First-principles data

## IrSn2 (space group Fm-3m, #225), substitutional zirconium on the iridium site (Zr_Ir), 1 in 8
SOGGA results
density of states within about 0.4 eV of the Fermi level: 0.455 states/eV per atom

## Pd3Al (space group P4/mbm), neutral Pd vacancy (site 2 of 3), 32-atom cell
r2SCAN results
density of states within about 0.4 eV of the Fermi level: 0.503 states/eV per atom

## AsMnNb(10-10) (space group P-62m, #189), 22.3 Å film
HSE12s results
remark: not the ground state
theoretical band gap: 0.00 eV

## CdHg3STe3 (space group Amm2)
PET-MAD-S 1.6+D3(BJ) (machine-learned potential) results
formation energy: -0.29 eV/atom

## Ni3In (space group Pm-3m), Mn substituting for Ni, 4.17% Mn
r²SCAN+rVV10 results
density of states within about 0.4 eV of the Fermi level: 0.722 states/eV per atom
spin polarisation near the Fermi level: -43.41 %
net spin moment of the cell: 10.07 μB
largest spin moment on one atom: 3.781 μB

## BiMo6Se8 (space group R-3, #148), substitutional titanium on the molybdenum site (Ti_Mo), 1 in 12
r2SCAN results
remark: doubtful: the cells may differ in a second way, such as a distortion that only some of them made, so their differences needn't come from the stated change
lattice constant a: 9.770 Å
lattice constant c: 11.73 Å
change in volume per atom: 2.793 %

## Pd4Sc2Zn3 (space group C2/m, #12)
PET-OMat-S (machine-learned potential) results
shear modulus (Hill average): 37.35 GPa
Young's modulus (Hill average): 101.2 GPa
highest zone-centre vibration of the computed cell: 237.1 cm⁻¹
Poisson's ratio (Hill average): 0.355
longitudinal speed of sound in a polycrystal: 4.489 km/s
transverse speed of sound in a polycrystal: 2.131 km/s

## Mg4STe3 (space group Amm2, #38)
WC+SOC results
hole mass (harmonic mean over directions): 0.433 m_e

## Ni2CuAl4 (space group Amm2), (010) surface, 5.5 Å film
HSE06 results
remark: doubtful: the cells may differ in a second way, such as a distortion that only some of them made, so their differences needn't come from the stated change
density of states within about 0.2 eV of the Fermi level: 0.385 states/eV per atom

## InGa3Al2Sb6 (space group C2), neutral Ga-on-Al antisite (site 2 of 2), 36-atom cell
r2SCAN results
mean outward shift of the defect site's first shell of neighbours: -0.009 Å
largest shift of a host atom: 0.011 Å

## C3Cr2La2 (space group C2/m, #12), substitutional copper on the chromium site (Cu_Cr), 1 in 8
HISS results
density of states within about 0.4 eV of the Fermi level: 0.361 states/eV per atom

## LaCoB2 (space group Cc)
MACE-MPA-0 (machine-learned potential) results
formation energy: -0.26 eV/atom